DFT results

1. CNGS (CNGS): HSE06 E_form -2.7 eV atom⁻¹